* amorphous InGaZnO4, O atom (bonded to 2 In and 2 Ga; 3.41 Å from the defect) at an O vacancy (charge +2; the missing O was bonded to 2 In and 1 Zn; nearest metals Zn at 2.1 Å, In at 2.2 Å, In at 2.4 Å, Ga at 3.1 Å and Ga at 3.4 Å): LAK on r2SCAN geometries (remark: such values missed their lab check; a learned potential made the glass; the sign means little, as η is near 1) ¹⁷O QCC (C_Q) 2.67 MHz